PBEsol predicts that EuAgBi (P6_3/mmc) (under biaxial strain of +1% in the (0001) plane) has a magnetic moment of 2.32 μ_B/atom.
In experiments on SrRuO3 (GdFeO3-type orthorhombic perovskite, Pnma), the saturation moment per atom is 0.32 μB (approximate). TPSS gives cubic SrRuO3 a magnetic moment of 0.41 μ_B/atom.